Simulation summary

P_Si close to the Si4O5N2–Si(001) interface, 7.7 Å on the silicon side of interface no. 1 | HISS (remark: one site in one model; shallow levels aren't counted) | most stable charge state over the full Si bandgap 1 e
O vacancy with added 2 F near the interface of SiO2 on Si(001) (model 2), 0.8 Å on the silicon side of interface no. 1 | r2SCAN (remark: one site in one model; shallow levels aren't counted) | most stable charge state over the full Si bandgap 0.00 e
interstitial O near the interface of Hf0.5Zr0.5O2/SiO2 on Si(001), 6.5 Å into the Si from interface 1, the upper (001) face of Si against SiO2, bonded to 2 Si at charge 0 | TASK (remark: one site in one model; shallow levels aren't counted) | most stable charge state over the full Si bandgap 0.00 e